Crystal  Symmetry  Case  Functional  Remark  E_surf [J m-2]
AlTaO4  C2/m  (110) surface, 10.9 Å film  SevenNet-0 (machine-learned potential)  -  0.79
TaWMo (110) surface  I4mm  9.0 Å thin film  MACE-MPA-0 (machine-learned potential)  -  2.95
Pb5SSe4 (010) surface  Immm  12.4 Å thin film  SevenNet-l3i5 (machine-learned potential)  -  0.13
CoNiGeSi (010) surface  Pmc21  11.6 Å thin film  r2SCAN meta-GGA  doubtful: it includes the strain energy of another functional's geometry  2.31